Relaxed structures from a DFT study of interstitial H near the interface of Al2O3 on Ge(001)

They can include metastable forms and reference structures, such as a clean host or a free molecule. Learned potentials proposed many of the starting structures, and made any amorphous part.

A periodic cell (Al104Ge192H9O180, charge -1), relaxed in HSE06:
485
Lattice="11.3521 11.3521 0 -11.3521 11.3521 0 0.9681 0.4424 29.8057" pbc="T T T"
O 8.426 8.743 0.033
O -2.819 8.74 0.076
Ge 5.052 10.532 0.442
Ge -6.354 10.56 0.437
Ge -9.308 13.302 0.512
Ge 2.066 13.297 0.531
Ge -6.961 15.626 0.452
Ge 4.385 15.584 0.484
Ge -0.753 4.878 0.738
Ge -3.898 12.785 0.674
Ge 7.474 12.771 0.676
Ge 1.079 6.554 0.803
Ge -3.884 7.451 0.82
Ge -0.754 16.226 0.765
Ge 1.067 17.911 0.817
Ge -1.589 20.979 0.77
Ge -1.476 9.711 0.861
Ge -4.255 18.365 0.863
H -5.325 17.193 1.115
Ge 0.305 3.038 1.93
Ge 3.359 11.629 1.887
Ge -8.03 11.653 1.894
Ge -5.368 14.33 1.904
Ge 5.976 14.288 1.917
Ge 0.318 14.391 1.941
Ge 3.087 5.774 1.952
Ge -5.514 8.803 1.985
Ge 5.927 8.794 1.973
Ge 3.074 17.108 1.955
Ge 0.191 19.85 2.032
Ge -2.505 5.852 2.099
Ge 0.249 8.486 2.069
Ge 8.802 11.396 2.142
Ge -2.494 17.224 2.108
Ge -2.573 11.435 2.171
Ge -9.625 10.115 3.2
Ge 1.762 10.123 3.23
Ge -6.885 7.263 3.333
Ge 4.479 7.308 3.316
Ge -1.073 1.547 3.365
Ge -4.02 4.413 3.365
Ge -1.062 12.91 3.393
Ge -3.977 15.757 3.373
Ge 1.767 4.332 3.453
Ge -4.013 10.025 3.533
Ge 7.362 10.029 3.532
Ge 4.628 12.945 3.486
Ge -6.723 12.967 3.463
Ge 1.768 15.677 3.475
Ge -1.167 7.243 3.612
Ge -1.16 18.596 3.613
Ge -2.552 2.974 4.769
Ge -5.416 5.862 4.784
Ge 5.937 5.863 4.755
Ge -8.283 8.691 4.755
Ge 3.084 8.685 4.778
Ge -10.993 11.49 4.774
Ge 0.365 11.487 4.784
Ge -2.548 14.325 4.798
Ge 0.315 5.759 4.867
Ge -5.377 11.508 4.896
Ge 5.986 11.49 4.902
Ge -8.186 14.315 4.893
Ge 3.169 14.305 4.905
Ge 0.313 17.116 4.872
Ge -2.583 8.665 4.967
Ge -2.575 20.014 4.969
Ge -1.138 4.365 6.242
Ge 1.696 7.25 6.243
Ge -6.839 10.068 6.225
Ge 4.522 10.066 6.241
Ge -6.782 15.792 6.242
Ge 1.701 18.602 6.241
Ge -4.007 7.215 6.301
Ge -1.097 10.11 6.256
Ge -9.615 12.885 6.271
Ge -3.933 12.917 6.277
Ge 1.739 12.882 6.286
Ge 7.418 12.923 6.267
Ge -1.131 15.719 6.255
Ge 4.566 15.783 6.258
Ge -4.009 18.561 6.288
Ge -1.096 21.463 6.253
Ge 0.284 2.964 7.667
Ge -2.545 5.79 7.673
Ge 3.136 5.837 7.664
Ge -5.422 8.67 7.676
Ge 0.274 8.651 7.678
Ge 5.938 8.662 7.679
Ge -8.211 11.467 7.691
Ge -2.514 11.509 7.7
Ge 3.147 11.465 7.7
Ge 8.842 11.515 7.693
Ge 0.287 14.317 7.677
Ge 5.983 14.349 7.675
Ge -5.374 14.353 7.669
Ge -2.547 17.146 7.672
Ge 3.136 17.192 7.669
Ge 0.279 20.008 7.675
Ge -1.111 1.574 9.12
Ge -3.941 4.384 9.102
Ge 1.707 4.404 9.081
Ge -1.146 7.225 9.11
Ge 4.534 7.25 9.096
Ge -6.818 7.253 9.098
Ge -3.969 10.078 9.091
Ge 1.702 10.061 9.085
Ge 7.387 10.08 9.087
Ge -6.788 12.91 9.095
Ge -1.112 12.924 9.123
Ge 4.567 12.909 9.102
Ge -3.942 15.736 9.098
Ge 1.709 15.757 9.088
Ge -1.144 18.58 9.106
Ge 1.704 21.415 9.083
Ge 3.095 2.945 10.51
Ge 0.302 5.819 10.539
Ge 5.987 5.831 10.465
Ge -2.573 8.648 10.534
Ge 3.095 8.646 10.505
Ge 8.783 8.652 10.531
Ge -5.346 11.521 10.543
Ge 0.321 11.499 10.502
Ge 6.01 11.518 10.545
Ge 11.674 11.501 10.501
Ge -2.546 14.323 10.542
Ge 3.099 14.298 10.514
Ge 8.809 14.323 10.543
Ge 0.3 17.174 10.539
Ge 5.988 17.185 10.466
Ge 3.095 20.001 10.506
Ge 4.564 4.397 11.82
Ge 4.567 15.751 11.822
Ge -6.842 10.086 11.874
Ge -1.127 10.118 11.88
Ge 4.511 10.084 11.872
Ge 10.226 10.12 11.88
Ge -1.093 15.707 11.948
Ge 1.69 1.53 12.002
Ge -1.091 4.354 11.95
Ge -4.005 7.218 11.961
Ge 7.348 7.219 11.956
Ge 1.695 7.273 11.98
Ge -3.915 12.916 12.018
Ge 1.691 12.882 12.002
Ge 7.439 12.915 12.019
Ge 1.694 18.627 11.98
Ge -2.517 5.785 13.328
Ge 3.177 5.775 13.261
Ge -5.492 8.668 13.309
Ge 5.861 8.667 13.308
Ge -5.413 14.404 13.315
Ge 5.942 14.405 13.315
Ge -2.517 17.139 13.326
Ge 3.177 17.129 13.26
Ge 0.265 8.779 13.358
Ge -8.214 11.436 13.398
Ge 3.14 11.435 13.397
Ge -2.402 11.512 13.422
Ge 8.951 11.512 13.424
Ge 0.266 20.133 13.359
Ge 0.209 2.877 13.464
Ge 0.208 14.23 13.462
Ge -4.008 10.098 14.601
Ge 7.343 10.099 14.601
Ge 1.801 4.319 14.652
Ge -1.17 7.324 14.69
Ge -6.706 12.856 14.722
Ge 4.648 12.857 14.721
Ge 1.8 15.672 14.651
Ge -1.171 18.677 14.689
Ge 4.475 7.203 14.761
Ge -3.886 15.68 14.782
Ge 7.469 15.678 14.784
Ge 4.475 18.555 14.761
Ge 1.646 10.155 14.921
Ge 1.645 21.508 14.923
Ge -1.227 12.987 15.144
Ge 10.126 12.986 15.147
Ge 0.413 5.902 15.834
Ge 0.412 17.255 15.833
Ge -5.084 6.057 16
Ge 6.269 6.059 16
Ge -2.81 8.587 16.04
Ge 8.542 8.589 16.041
Ge -4.912 11.85 15.98
Ge 6.441 11.851 15.982
Ge -8.249 14.147 16.116
Ge 3.103 14.147 16.114
Ge 2.781 8.359 16.163
Ge 2.78 19.711 16.162
Ge -3.431 13.827 16.392
Ge 7.924 13.827 16.397
Ge 0.574 0.442 16.575
Ge 0.574 11.794 16.571
O -3.898 7.253 16.678
O 7.455 7.254 16.677
O 1.502 7.066 16.826
O 1.501 18.418 16.826
H -0.308 5.22 17.013
H -0.31 16.573 17.012
O 1.767 1.912 17.096
O 1.768 13.264 17.094
O -2.26 9.498 17.389
O 9.095 9.501 17.389
H -5.433 11.483 17.356
H 5.917 11.484 17.356
O -4.968 14.491 17.381
O 6.39 14.495 17.384
O -7.762 9.113 17.473
O 3.591 9.114 17.474
O 3.587 3.542 17.652
O 5.79 5.845 17.726
O 3.587 14.894 17.651
O 5.788 17.196 17.725
O 0.356 10.991 18.078
O -2.647 13.673 18.061
O 8.709 13.673 18.066
O 0.359 22.346 18.084
O -4.877 9.152 18.214
O 6.478 9.154 18.211
Al -6.099 15.573 18.405
Al 5.254 15.572 18.406
Al 1.84 3.147 18.581
Al 0.987 6.749 18.59
Al -4.752 7.349 18.554
Al 6.601 7.352 18.554
Al 1.841 14.5 18.578
Al 0.988 18.103 18.591
Al -6.57 9.169 18.698
Al 4.786 9.173 18.697
O 1.69 5.085 18.806
O 1.69 16.438 18.805
O 0.057 3.057 18.989
Al -2.998 9.361 18.998
Al 8.357 9.363 18.999
Al -4.304 13.749 18.984
Al 7.054 13.754 18.988
O 0.057 14.41 18.984
O 1.256 8.318 19.184
O -5.558 12.598 19.205
O 5.799 12.605 19.204
O 1.26 19.672 19.185
O -0.604 6.195 19.33
O -0.601 17.55 19.332
O -3.21 7.568 19.392
Al 0.344 9.775 19.38
O -3.207 18.922 19.389
Al 0.346 21.128 19.385
Al -1.488 13.569 19.543
O -6.293 7.671 19.581
O 5.061 7.676 19.582
Al 9.866 13.566 19.553
O -4.759 15.285 19.734
O 6.594 15.289 19.736
O 4.365 4.775 19.83
O -1.287 9.153 19.836
O 4.364 16.124 19.831
O -1.285 20.505 19.837
O -6.897 10.385 19.932
O 4.46 10.395 19.925
Al -0.156 4.571 20.037
Al -0.156 15.924 20.035
O -3.637 10.645 20.054
O 7.719 10.647 20.056
O 2.491 3.008 20.23
Al -5.322 11.274 20.218
Al 6.036 11.281 20.217
O 2.491 14.361 20.227
Al 2.709 4.922 20.334
Al -1.564 7.426 20.332
Al 2.707 16.274 20.332
Al -1.562 18.779 20.333
O -3.243 13.231 20.35
O 8.112 13.235 20.357
O -1.086 12.046 20.556
O 10.266 12.045 20.567
O -1.586 3.731 20.688
O 1.361 10.694 20.689
O -1.588 15.082 20.681
O 1.358 22.039 20.699
O 2.954 6.569 21.087
Al -8.256 10.466 21.095
Al 3.1 10.477 21.084
Al -5.731 15.773 21.141
Al 5.619 15.77 21.142
O 2.95 17.921 21.085
O 1.061 4.96 21.276
Al 4.526 7.492 21.274
O 1.06 16.31 21.276
Al 4.524 18.84 21.272
Al -2.805 11.656 21.354
Al 8.542 11.658 21.367
Al -2.948 14.462 21.611
Al 8.407 14.462 21.619
O 5.656 6.122 21.696
O -0.193 7.362 21.715
Al 0.271 11.788 21.652
Al 11.621 11.782 21.665
O 5.65 17.469 21.7
O -0.192 18.714 21.724
O -2.579 6.965 21.819
O -2.579 18.321 21.812
Al 2.725 2.382 21.877
Al 1.391 6.604 21.923
Al 2.726 13.739 21.875
Al 1.39 17.952 21.929
O -7.839 8.981 22.009
O 3.509 8.991 21.993
O -5.089 11.505 21.99
O 6.273 11.523 21.986
O -7.9 11.997 22.01
O 3.454 12.005 22.006
O -5.108 8.496 22.112
O 6.246 8.506 22.112
O -6.786 14.642 22.06
O 4.564 14.644 22.066
O 0.974 1.883 22.33
Al -4.281 6.964 22.285
Al 7.073 6.974 22.285
O 0.972 13.24 22.322
O -4.09 15.565 22.328
O 7.259 15.562 22.334
O -2.537 13.014 22.573
O 8.816 13.018 22.583
O -2.853 10.326 22.674
O 8.501 10.33 22.685
Al -1.315 7.087 23.056
Al -4.592 9.853 23.109
Al 6.763 9.856 23.121
Al -6.446 11.935 23.057
Al 4.913 11.949 23.052
Al -1.326 18.444 23.06
O -0.077 10.879 23.15
O 11.277 10.877 23.164
O 2.583 3.236 23.499
O 2.578 14.592 23.498
O 1.693 6.694 23.584
O 1.708 18.034 23.588
Al 3.851 9.069 23.748
Al -7.503 9.055 23.769
O 5.108 10.372 23.847
Al -7.048 14.793 23.808
Al 4.298 14.797 23.815
O -6.242 10.362 23.861
O -3.945 17.789 23.949
O -3.961 6.426 23.952
Al -1.588 10.236 23.963
Al 9.764 10.234 23.984
Al 0.897 14.039 24.05
Al 0.905 2.679 24.061
Al -4.242 15.937 24.09
Al 7.107 15.926 24.098
O -0.974 5.77 24.231
O -1.348 8.443 24.171
O -0.977 17.123 24.226
O -1.367 19.79 24.184
O 4.414 7.58 24.338
O -6.524 13.16 24.305
Al -2.486 13.178 24.288
O 4.83 13.167 24.31
Al 8.869 13.177 24.3
O -1.052 2.884 24.428
O -1.057 14.237 24.417
O 4.428 18.933 24.387
O -3.982 14.108 24.541
O -6.05 16.115 24.508
O 5.3 16.114 24.526
O -8.767 10.008 24.644
O 2.587 10.019 24.63
Al 1.045 10.907 24.56
O 7.371 14.107 24.553
Al 1.042 22.255 24.581
Al 0.77 5.911 24.728
Al 0.763 17.271 24.73
O -4.221 9.099 24.832
O 7.128 9.113 24.838
O -2.323 11.551 24.978
O 9.027 11.553 24.991
O 1.314 12.58 25.047
O 1.321 1.225 25.063
O 0.88 4.228 25.182
O 0.867 15.583 25.178
Al -1.419 4.383 25.392
Al 4.878 6.336 25.404
Al -3.719 7.45 25.373
Al 7.647 7.467 25.379
Al -1.425 15.738 25.383
Al 4.889 17.679 25.444
O -0.14 10.056 25.574
O -0.155 21.405 25.581
O -3.198 4.696 25.666
O -3.202 16.046 25.659
Al -0.64 8.245 25.932
Al -6.18 12.795 26.046
Al -0.672 19.593 25.965
O 0.661 6.976 26.136
Al 5.179 12.801 26.054
O 0.653 18.326 26.141
O -4.773 11.708 26.159
O 6.582 11.715 26.175
Al -4.94 9.956 26.264
Al 6.431 9.959 26.29
Al -4.054 14.57 26.297
Al 7.306 14.569 26.31
O 6.307 6.879 26.42
O -2.314 7.625 26.402
Al -8.118 10.14 26.372
Al 3.241 10.147 26.356
O -2.326 18.992 26.436
O -5.02 6.87 26.471
O -7.636 11.923 26.463
O 3.712 11.934 26.459
O 2.764 3.096 26.69
O 3.735 5.875 26.677
Al -2.96 11.654 26.707
Al 8.402 11.651 26.727
O 2.747 14.448 26.675
O 3.756 17.22 26.724
Al -9.23 12.789 26.782
Al 2.111 12.791 26.754
O -5.685 14.293 26.797
O 5.673 14.303 26.811
O -6.482 9.592 26.945
O 4.87 9.605 26.938
O -2.833 13.476 26.855
O 8.53 13.481 26.864
Al 0.919 3.836 26.963
O -0.898 4.053 27.044
O 2.749 8.51 26.952
Al 0.894 15.183 26.954
O -0.915 15.395 27.038
O 2.75 19.85 26.968
O -9.669 10.96 27.216
O 1.681 10.971 27.213
Al 2.142 6.833 27.26
O -3.445 9.947 27.312
O 7.916 9.95 27.334
Al 2.124 18.186 27.273
Al -0.098 10.563 27.426
Al -0.099 21.904 27.439
O 0.579 2.167 27.488
O 0.566 13.509 27.472
Al 3.468 4.362 27.632
O -0.655 8.899 27.641
O -1.382 11.727 27.567
O 9.985 11.738 27.571
Al 3.425 15.707 27.632
Al -1.228 13.613 27.744
O -0.641 20.241 27.659
Al 10.138 13.617 27.753
O 1.772 5.094 27.873
Al -2.38 8.653 27.933
O 1.748 16.44 27.864
Al 8.979 8.666 28.062
Al 6.339 6.799 28.217
Al -4.968 6.821 28.28
Al 3.868 8.622 28.42
Al 3.869 19.956 28.433
O -5.332 16.501 28.708
O -3.403 18.728 28.844
O -3.359 7.46 28.9
H -5.809 10.501 28.889
H 5.553 10.493 28.901
O 6.226 16.547 28.887
O 2.533 7.336 28.964
O 5.234 7.794 29.032
Al -9.245 11.021 28.993
Al 2.121 11.042 28.98
O -8.778 12.695 28.993
O 2.568 12.718 29.003
O 2.547 18.661 28.976
O -6.108 7.794 29.062
H -0.378 5.036 29.176
H -0.361 16.364 29.2
O 0.408 10.777 29.288
O 0.4 22.119 29.289
O 3.917 3.753 29.392
O -8.065 9.917 29.442
O 3.287 9.93 29.436
O -1.793 13.938 29.393
O 9.568 13.953 29.4
O 3.944 15.119 29.374
O -4.071 12.1 29.701
O 7.273 12.132 29.684
